Relaxed structures from a DFT study of P on B's site at the P core of the 30° Shockley partial in BP (F-43m)

They can include metastable forms and reference structures, such as a clean host or a free molecule. Learned potentials proposed many of the starting structures, and made any amorphous part.

The defect in the dipole's cell (B287P289), relaxed in r2SCAN:
576
Lattice="17.1489 -15.7539 0.7958 16.2748 15.7539 -0.6512 0 0 12.8304" pbc="T T T"
P 10.007 7.537 -0.247
B 11.879 8.188 -0.155
B 22.996 8.199 -0.196
B 13.83 2.948 -0.058
P 13.778 4.912 -0.106
P 19.338 4.913 -0.084
B 15.63 5.563 -0.084
B 21.174 5.576 -0.125
P 15.61 7.526 -0.093
P 21.158 7.531 -0.134
B 17.462 8.177 -0.088
P 17.464 10.138 -0.063
P 11.891 10.164 -0.134
B 13.765 10.806 -0.072
B 19.315 10.787 -0.082
P 17.549 2.29 -0.018
B 19.381 2.952 -0.041
P 19.334 12.745 -0.027
P 13.807 12.773 -0.006
B 15.679 13.429 0.022
P 10.4 -0.357 0.072
B 10.39 -2.341 0.199
B 21.469 -2.281 0.212
P 8.601 -3.125 0.312
P 23.418 -5.551 0.363
B 8.589 -5.032 0.354
P 25.289 -2.861 0.409
P 6.723 -5.616 0.467
B 25.288 -4.866 0.451
B 4.904 -2.383 0.559
B 27.205 -2.254 0.733
P 4.974 -0.419 0.711
B 3.197 0.318 0.84
P 32.948 -0.338 0.941
B 31.136 0.336 0.978
P 3.371 2.296 0.988
P 27.36 -0.283 1.095
B 5.274 2.93 1.053
P 5.313 4.914 1.115
B 27.596 3.025 1.231
P 7.855 -0.557 1.3
P 27.618 4.966 1.257
B 7.196 5.548 1.256
B 9.071 8.211 1.324
P 9.172 2.244 1.413
P 25.765 2.396 1.413
P 10.974 4.906 1.418
B 23.935 5.613 1.373
P 23.925 7.553 1.378
B 11.021 2.939 1.477
B 22.142 2.97 1.505
P 16.564 4.909 1.53
P 22.107 4.929 1.465
B 12.833 5.566 1.479
B 18.409 5.565 1.521
P 12.816 7.535 1.465
P 18.389 7.526 1.511
B 14.678 8.183 1.507
B 20.235 8.183 1.483
P 14.685 10.149 1.533
P 20.234 10.142 1.504
B 9.481 0.306 1.639
B 20.407 0.334 1.64
P 14.77 2.289 1.574
P 20.319 2.298 1.563
B 16.612 2.946 1.574
B 16.545 10.799 1.551
P 16.578 12.764 1.614
B 18.433 13.42 1.61
P 13.04 -0.34 1.691
P 18.579 -0.329 1.668
P 24.073 -0.275 1.668
B 14.867 0.325 1.67
P 14.96 -13.434 1.761
B 16.818 -12.772 1.759
P 16.865 -10.808 1.813
B 18.727 -10.157 1.833
B 15.036 -7.53 1.841
P 15.023 -5.57 1.825
B 16.867 -4.914 1.818
P 11.295 -2.976 1.819
P 16.826 -2.951 1.768
B 13.12 -2.304 1.769
B 18.668 -2.294 1.769
B 13.185 -10.139 1.855
P 13.191 -8.185 1.867
P 18.745 -8.189 1.852
B 20.608 -7.539 1.893
P 20.602 -5.567 1.873
B 11.324 -4.935 1.869
B 22.462 -4.903 1.931
P 22.43 -2.929 1.864
B 7.675 -2.409 1.885
B 24.281 -2.233 1.924
P 24.355 -8.213 2.031
B 9.5 -7.561 1.96
P 9.494 -5.619 1.957
B 25.758 0.537 1.989
P 26.231 -5.551 2.098
B 5.803 -4.95 2.102
P 5.816 -2.986 2.137
B 28.113 -4.922 2.255
P 28.148 -2.949 2.325
B 30.048 -2.314 2.402
P 2.232 -0.349 2.41
B 0.423 0.329 2.432
P 6.207 0.147 2.549
P 30.232 -0.334 2.568
B 28.456 0.338 2.641
P 6.246 2.342 2.688
P 28.508 2.332 2.78
B 8.169 2.88 2.941
P 8.146 4.882 2.904
B 26.699 5.619 2.88
B 24.838 3.117 2.978
P 24.84 5.018 2.971
B 10.017 5.554 2.99
P 10.008 7.542 2.962
B 23.002 8.19 3.008
P 11.968 2.278 3.131
P 23.056 2.336 3.113
P 13.772 4.908 3.103
P 19.342 4.911 3.123
B 15.626 5.561 3.125
B 21.18 5.574 3.081
P 15.607 7.525 3.114
P 21.16 7.53 3.072
B 11.878 8.191 3.055
B 17.46 8.178 3.12
P 17.462 10.14 3.145
P 11.888 10.168 3.077
B 13.761 10.807 3.14
B 19.311 10.793 3.128
B 23.09 0.355 3.218
P 17.554 2.29 3.188
B 13.819 2.943 3.155
B 19.387 2.95 3.165
P 13.799 12.775 3.208
P 19.324 12.754 3.191
B 15.668 13.429 3.237
P 10.241 -0.372 3.334
P 15.814 -0.331 3.28
P 21.304 -0.316 3.279
B 12.076 0.316 3.283
B 17.645 0.326 3.264
P 17.715 -13.44 3.353
B 14.068 -12.761 3.391
B 19.591 -12.779 3.384
P 14.099 -10.801 3.439
P 19.647 -10.813 3.439
B 15.949 -10.148 3.425
P 15.961 -8.186 3.442
B 17.814 -7.533 3.449
P 17.803 -5.569 3.433
B 14.093 -4.918 3.427
P 14.054 -2.957 3.378
P 19.614 -2.95 3.399
B 10.358 -2.326 3.424
B 15.888 -2.296 3.359
B 21.458 -2.28 3.422
B 21.524 -10.172 3.5
P 10.428 -8.198 3.54
P 21.546 -8.194 3.514
B 12.267 -7.534 3.481
P 12.255 -5.58 3.465
B 19.655 -4.915 3.455
P 8.539 -2.98 3.537
B 23.417 -7.542 3.602
P 23.42 -5.552 3.569
B 8.555 -4.947 3.568
P 25.302 -2.874 3.61
P 6.72 -5.613 3.673
B 25.293 -4.872 3.656
B 4.879 -2.329 3.817
B 27.229 -2.266 3.923
B 25.794 0.532 3.875
P 4.798 -0.366 4.129
B 3.061 0.343 4.07
P 27.469 -0.297 4.193
P 32.919 -0.338 4.178
B 31.105 0.334 4.215
P 3.336 2.307 4.194
B 5.252 2.943 4.273
P 5.303 4.921 4.322
B 27.611 3.029 4.409
P 25.79 2.391 4.477
P 27.624 4.968 4.455
B 7.191 5.546 4.465
B 9.069 8.211 4.533
P 9.125 2.234 4.642
P 10.961 4.897 4.631
B 23.934 5.613 4.605
P 23.925 7.554 4.599
B 10.996 2.922 4.692
B 22.138 2.971 4.722
P 16.563 4.907 4.736
P 22.105 4.93 4.681
B 12.825 5.558 4.688
B 18.407 5.562 4.726
P 12.812 7.529 4.673
P 18.386 7.521 4.718
B 14.676 8.179 4.715
B 20.23 8.174 4.689
P 14.684 10.145 4.74
P 20.224 10.127 4.711
P 24.178 -0.269 4.764
P 14.771 2.288 4.778
P 20.316 2.298 4.779
B 16.612 2.945 4.779
B 16.543 10.797 4.76
P 16.571 12.762 4.825
B 18.417 13.427 4.822
P 13.048 -0.34 4.882
P 18.57 -0.33 4.891
B 9.264 0.282 4.943
B 14.871 0.324 4.864
B 20.392 0.333 4.87
P 14.952 -13.434 4.977
B 16.81 -12.772 4.974
P 16.861 -10.808 5.023
B 18.724 -10.154 5.043
B 15.037 -7.53 5.049
P 15.023 -5.57 5.033
B 16.867 -4.915 5.026
P 11.293 -2.978 5.023
P 16.825 -2.952 4.977
B 13.118 -2.304 4.973
B 18.666 -2.295 4.979
B 13.188 -10.137 5.058
P 13.193 -8.184 5.073
P 18.744 -8.187 5.059
B 20.609 -7.536 5.101
P 9.492 -5.615 5.143
P 20.605 -5.563 5.079
B 11.324 -4.936 5.072
B 22.468 -4.899 5.137
P 22.441 -2.921 5.067
B 24.304 -2.226 5.114
P 24.353 -8.213 5.239
B 9.499 -7.559 5.154
B 7.609 -2.418 5.217
P 26.227 -5.549 5.309
B 5.789 -4.981 5.304
P 5.784 -3.04 5.354
B 28.107 -4.917 5.468
P 28.137 -2.94 5.542
B 30.03 -2.309 5.619
P 7.572 -0.523 5.588
P 2.183 -0.34 5.639
B 5.852 0.324 5.625
B 0.399 0.334 5.664
P 30.142 -0.324 5.808
B 28.302 0.361 5.88
P 6.174 2.274 5.884
P 28.462 2.338 5.993
P 8.127 4.87 6.117
B 26.705 5.606 6.084
B 8.121 2.872 6.153
B 24.901 2.963 6.177
P 24.873 4.936 6.173
B 10.005 5.547 6.199
P 10.004 7.536 6.17
B 22.995 8.192 6.214
P 11.975 2.277 6.334
P 23.082 2.315 6.314
P 13.773 4.908 6.31
P 19.338 4.911 6.331
B 15.627 5.561 6.332
B 21.174 5.574 6.289
P 15.607 7.525 6.322
P 21.156 7.527 6.279
B 11.876 8.187 6.261
B 17.46 8.176 6.327
P 11.888 10.163 6.283
B 13.761 10.805 6.345
B 19.312 10.791 6.334
B 23.226 0.359 6.399
P 17.549 2.289 6.396
B 13.822 2.944 6.359
B 19.381 2.95 6.373
P 17.462 10.139 6.352
P 13.8 12.772 6.414
P 19.328 12.754 6.392
B 15.667 13.43 6.445
P 10.326 -0.366 6.523
P 15.801 -0.333 6.487
P 21.378 -0.318 6.467
B 12.126 0.313 6.467
B 17.627 0.325 6.473
P 17.711 -13.437 6.567
B 14.045 -12.768 6.604
B 19.586 -12.77 6.597
P 14.091 -10.804 6.649
B 15.944 -10.151 6.635
P 17.805 -5.568 6.64
B 14.09 -4.92 6.634
P 14.05 -2.959 6.585
P 19.62 -2.947 6.604
B 10.364 -2.341 6.628
B 15.884 -2.297 6.566
B 21.47 -2.281 6.626
P 19.644 -10.808 6.651
B 21.521 -10.169 6.711
P 10.424 -8.2 6.744
P 15.96 -8.187 6.65
P 21.544 -8.192 6.722
B 12.265 -7.538 6.687
B 17.814 -7.533 6.658
P 12.252 -5.583 6.671
B 19.659 -4.914 6.662
B 23.416 -7.54 6.811
P 23.418 -5.55 6.778
B 8.578 -5.02 6.772
P 8.571 -3.105 6.75
P 25.289 -2.861 6.825
P 6.719 -5.626 6.877
B 25.287 -4.866 6.867
B 4.894 -2.349 6.998
B 27.204 -2.254 7.15
P 4.934 -0.358 7.178
B 3.146 0.332 7.241
P 32.914 -0.337 7.38
B 31.115 0.337 7.412
P 3.351 2.31 7.398
P 27.359 -0.283 7.512
B 5.255 2.954 7.476
P 5.302 4.922 7.534
B 27.596 3.024 7.647
P 27.618 4.965 7.671
B 7.187 5.55 7.675
B 9.068 8.21 7.74
P 9.147 2.238 7.836
P 25.765 2.396 7.828
P 10.965 4.9 7.835
B 23.935 5.609 7.786
P 23.926 7.548 7.789
B 11.007 2.929 7.895
B 22.143 2.968 7.919
P 16.563 4.907 7.944
P 22.107 4.927 7.879
B 12.827 5.561 7.894
B 18.408 5.562 7.935
P 12.813 7.532 7.88
P 18.387 7.521 7.926
B 14.677 8.181 7.922
B 20.232 8.174 7.896
P 14.685 10.148 7.949
P 20.23 10.128 7.915
P 7.669 -0.542 8.008
P 14.77 2.287 7.986
P 20.32 2.297 7.977
B 16.611 2.944 7.988
B 16.546 10.8 7.967
P 16.58 12.765 8.03
B 18.436 13.424 8.025
P 13.042 -0.342 8.098
P 18.581 -0.33 8.08
P 24.073 -0.275 8.084
B 9.386 0.289 8.096
B 14.868 0.323 8.077
B 20.409 0.333 8.053
P 14.954 -13.433 8.183
B 16.81 -12.768 8.182
P 16.861 -10.805 8.232
P 15.024 -5.572 8.239
B 16.868 -4.915 8.233
P 11.293 -2.982 8.233
P 16.828 -2.952 8.181
B 13.118 -2.307 8.182
B 18.67 -2.295 8.183
B 18.723 -10.152 8.254
B 13.185 -10.14 8.27
P 13.191 -8.186 8.281
P 18.743 -8.187 8.269
B 15.036 -7.531 8.256
B 20.607 -7.538 8.311
P 20.602 -5.566 8.289
B 11.324 -4.941 8.282
B 22.462 -4.903 8.347
P 22.43 -2.929 8.279
B 7.647 -2.44 8.35
B 24.28 -2.233 8.339
P 24.352 -8.212 8.448
B 9.502 -7.568 8.369
P 9.496 -5.629 8.364
B 25.757 0.537 8.407
P 26.23 -5.551 8.514
B 5.799 -4.984 8.507
P 5.809 -3.041 8.541
B 28.112 -4.923 8.672
P 28.146 -2.95 8.742
B 6.032 0.288 8.733
B 30.044 -2.314 8.821
P 2.247 -0.343 8.825
B 0.43 0.332 8.86
P 30.223 -0.334 8.995
B 28.45 0.339 9.066
P 6.216 2.254 9.064
P 28.506 2.333 9.199
P 8.136 4.869 9.319
B 26.699 5.616 9.294
B 8.137 2.868 9.352
B 24.837 3.118 9.394
P 24.84 5.018 9.386
B 10.009 5.548 9.405
P 10.006 7.538 9.377
B 23.004 8.178 9.421
P 11.973 2.276 9.541
P 23.055 2.335 9.528
P 13.773 4.908 9.517
P 19.342 4.91 9.538
B 15.627 5.561 9.539
B 21.18 5.571 9.495
P 15.609 7.526 9.529
P 21.16 7.525 9.486
B 11.877 8.19 9.47
B 17.462 8.178 9.534
P 11.888 10.167 9.493
B 19.321 10.792 9.539
B 23.088 0.355 9.633
P 17.555 2.289 9.602
B 13.822 2.943 9.567
B 19.388 2.949 9.579
P 17.468 10.141 9.558
B 13.762 10.807 9.555
P 13.801 12.775 9.624
P 19.352 12.755 9.593
P 10.274 -0.372 9.73
P 15.822 -0.332 9.687
P 21.303 -0.316 9.694
B 12.098 0.312 9.683
B 17.649 0.326 9.675
B 15.674 13.43 9.652
P 17.717 -13.438 9.773
B 14.066 -12.76 9.811
B 19.594 -12.777 9.803
B 15.948 -10.147 9.844
P 17.803 -5.569 9.849
B 14.095 -4.92 9.84
P 14.059 -2.96 9.789
P 19.614 -2.95 9.814
B 10.363 -2.334 9.835
B 15.892 -2.297 9.77
B 21.458 -2.28 9.837
P 14.098 -10.8 9.857
P 19.648 -10.812 9.858
B 21.523 -10.17 9.92
P 15.961 -8.185 9.859
P 21.545 -8.194 9.933
B 12.268 -7.537 9.894
B 17.814 -7.532 9.867
P 12.258 -5.584 9.877
B 19.655 -4.915 9.872
P 10.429 -8.202 9.952
B 23.416 -7.541 10.019
P 23.419 -5.552 9.985
B 8.566 -4.981 9.978
P 8.554 -3.031 9.953
P 25.3 -2.874 10.026
P 6.723 -5.63 10.082
B 25.292 -4.871 10.072
B 4.933 -2.357 10.193
B 27.226 -2.266 10.34
P 5.07 -0.38 10.332
B 25.79 0.533 10.294
B 3.242 0.318 10.413
P 27.464 -0.297 10.612
P 32.935 -0.337 10.595
B 31.114 0.335 10.636
P 3.377 2.298 10.595
B 5.278 2.93 10.671
P 5.314 4.909 10.734
B 27.609 3.031 10.826
P 25.788 2.392 10.894
P 27.622 4.969 10.871
B 7.194 5.545 10.879
B 9.069 8.211 10.948
P 9.138 2.232 11.041
P 10.965 4.897 11.043
B 23.934 5.613 11.022
P 23.925 7.554 11.017
B 11.005 2.924 11.101
B 22.138 2.971 11.138
P 22.104 4.93 11.097
B 12.828 5.56 11.102
B 18.409 5.562 11.141
P 12.815 7.53 11.087
P 18.387 7.521 11.132
B 14.679 8.18 11.129
B 20.231 8.172 11.103
P 20.229 10.124 11.124
P 24.175 -0.268 11.181
P 14.776 2.289 11.19
P 20.315 2.298 11.194
B 16.615 2.946 11.193
P 16.565 4.908 11.151
P 14.689 10.147 11.154
B 16.551 10.799 11.173
P 16.588 12.764 11.233
B 18.448 13.42 11.225
P 13.075 -0.341 11.282
P 18.569 -0.329 11.307
B 9.346 0.285 11.314
B 14.888 0.324 11.27
B 20.391 0.333 11.286
P 14.956 -13.434 11.395
B 16.816 -12.772 11.391
P 16.863 -10.807 11.44
P 15.023 -5.57 11.449
B 16.867 -4.914 11.442
P 11.309 -2.983 11.43
P 16.825 -2.951 11.392
B 13.131 -2.306 11.381
B 18.666 -2.294 11.395
B 18.727 -10.156 11.461
B 13.187 -10.136 11.475
P 13.192 -8.183 11.49
P 18.745 -8.188 11.477
B 15.036 -7.529 11.465
B 20.609 -7.536 11.519
P 20.604 -5.563 11.496
B 11.33 -4.942 11.484
P 22.44 -2.921 11.483
B 24.303 -2.225 11.53
B 9.503 -7.568 11.57
P 9.501 -5.631 11.557
B 22.467 -4.898 11.553
B 7.644 -2.473 11.598
P 24.355 -8.214 11.654
P 26.228 -5.549 11.724
B 5.798 -4.994 11.714
P 5.807 -3.06 11.75
B 28.107 -4.917 11.883
P 7.703 -0.577 11.918
P 28.138 -2.94 11.957
B 30.032 -2.308 12.033
P 2.299 -0.35 12.009
B 5.965 0.283 11.987
B 0.477 0.33 12.051
P 30.145 -0.324 12.22
B 28.304 0.361 12.295
P 6.215 2.247 12.288
P 28.463 2.339 12.408
P 8.137 4.868 12.527
B 26.704 5.608 12.503
B 8.143 2.867 12.563
B 24.899 2.965 12.594
P 24.872 4.938 12.59
B 10.011 5.549 12.613
P 11.988 2.281 12.744
P 23.081 2.316 12.73
B 23.224 0.36 12.815
P 15.8 -0.332 12.904
P 21.376 -0.318 12.883
B 12.177 0.318 12.865
B 17.627 0.326 12.89
P 17.735 -13.44 12.976
B 14.046 -12.767 13.018
B 19.611 -12.787 13.006
B 15.945 -10.15 13.05
P 14.052 -2.957 13.001
P 19.619 -2.946 13.02
B 15.885 -2.296 12.982
P 14.091 -10.803 13.064
P 19.655 -10.818 13.063
B 21.53 -10.178 13.121
P 15.96 -8.186 13.066
P 21.548 -8.197 13.138
B 12.265 -7.537 13.104
B 17.814 -7.533 13.073
P 12.252 -5.582 13.088
P 17.804 -5.568 13.056
B 14.09 -4.918 13.05
B 19.658 -4.913 13.078
P 10.424 -8.198 13.163
B 23.418 -7.541 13.225
